Computed values

SiH2 adsorbed on Ru(10-15) was studied in rev-vdW-DF2 (remark: some starts fell apart, so it may be short-lived), where its shortest bond from adsorbate Si to surface Ru equals 2.36 Å, its shortest bond from adsorbate H to surface Ru equals 1.75 Å and its Si-H bond length within the adsorbate equals 1.76 Å.

Within r2SCAN+rVV10, a C atom (in C6H10; bonded to 2 H and 2 C; one of 2 alike) of reacted 3-hexyne (turned into C7H13 (with CH3 from the slab, on Si)) on α-cristobalite SiO2(101) with 2.4 OSiMe3 and 2.4 OH per nm² (coverage 0.61 per nm²) (remark: one of several forms of this termination; other products may be lower) is found to have a shortest bond length C-H of 1.09 Å, a longest bond length C-H of 1.10 Å, a shortest bond length C-C of 1.51 Å, a longest bond length C-C of 1.53 Å and a height above the adsorbate-free surface's top heavy atom of -0.7 Å.

Within a collision-limit estimate on ωB97M(2)//PBE0-D3(BJ), the gas-phase reaction TaCl4(NEtMe) → TaCl4 + NEtMe (remark: not checked against measurements) is found to have a log10 of an upper bound on the high-pressure rate constant in s⁻¹ (200 °C) of -15.8, a log10 of an upper bound on the high-pressure rate constant in s⁻¹ (300 °C) of -9.7 and a log10 of an upper bound on the high-pressure rate constant in s⁻¹ (400 °C) of -5.4.

Within DFT-r2SCAN, Cl interstitial in amorphous InGaZnO4 (charge -1, as a chloride ion, with Cl bonded to Zn at 2.39 Å, In at 2.70 Å, Zn at 2.71 Å, In at 2.83 Å) (remark: a learned potential made the glass) is found to have a highest harmonic wavenumber of the defect's atoms, with the host held of 269 cm-1 and a Bader charge of that Cl of -0.69 e.

The reaction SiH2Cl* → SiHCl* + H* (decomposition of an adsorbed fragment; the group's H moves to a surface Si atom that is three or more bonds from its site, and its Si atom bonds to a surface Si atom that is two bonds from its site) at the two atoms of one dimer (Si-SiH2Cl and Si-Cl) on Si(001)-(2×1), otherwise clean, 1 subsurface C atom under the site (lateral cell area of 2.36 nm²) was studied in HSE06-D3(BJ)//r2SCAN+rVV10 (remark: r2SCAN+rVV10 missed its lab check on barriers; other bonds change too), where its reverse barrier equals 2.19 eV.

Within HSE06+D3(BJ)//r2SCAN+rVV10, a 4-atom Al cluster on bare Si(100), with buckled dimers (p(2×2)) (lowest form found, unreacted with the surface) (remark: the same calculation in r2SCAN+rVV10 missed its lab check; the program warned about an electronic state; the flat form isn't level) is found to have a binding energy per atom against isolated adatoms (positive if bound) of 0.52 eV, a binding energy per atom against free atoms (positive if bound) of 3.67 eV and an energy to split into adsorbed clusters of 2 and 2 atoms of -0.58 eV.

Within HSE06 on r2SCAN+rVV10 geometries, wurtzite GaN with B on 16.7% of the cation sites ((0001) film at +2% biaxial strain, one quasi-random Ga40B8N48 cell, lowest unconstrained path found for polarization reversal in 48 formula units) (remark: not checked against measurements) is found to have a switching barrier of 97.0 meV per formula unit.

Within PBEsol on r2SCAN+rVV10 geometries, an unsupported (100) thin film of β-phase (C2/m) Ga2O3 with a thickness of 2 cation layers (indices defined for lattice constants 12.2, 3.0, 5.8 Å, nothing adsorbed) (remark: not checked against measurements) is found to have a surface energy (mean of both faces) of 0.55 J/m², an energy relative to the bulk β (C2/m) phase of 301.8 meV per cation and a magnitude of the difference between its faces' vacuum levels of 0.00 eV.